compound & symmetry & functional & band centre from the Fermi level (filled shells, Se 4p) [eV] \\
\hline
YbAgSe2 & P212121 & r2SCAN+rVV10 & -2.39 \\